BEEF-vdW run on ZnBi2O4 (010) surface (C2/m), film 3.4 angstroms in thickness finished: ionisation energy = 5.89 eV